First-principles data

manganese at the Σ11 [11̄0](113) symmetrical tilt grain boundary in body-centered cubic molybdenum, substitutional (Mo replaced), solute loading 3.04 atoms per nm² by LDA (remark: the functionals differ on the solute's moment) => magnetic moment of the Mn solute 0.00 μB